Calculated properties

formula & system & method & remark & E$_{V}$-referenced ε(+4/+3) of bixbyite In$_{2}$O$_{3}$ [eV] \\
\hline
O vacancy–N complex near the amorphous Al$_{2}$O$_{3}$/bixbyite In$_{2}$O$_{3}$(001) interface & 7.3 Å away from interface 1, within the bixbyite In$_{2}$O$_{3}$ & DFT-HSE06 & one site in one model; a metastable level; the defect moves or rebonds away from this site; includes a wider rearrangement of the stack; an unsure charge correction; this method missed its lab check & 1.83 \\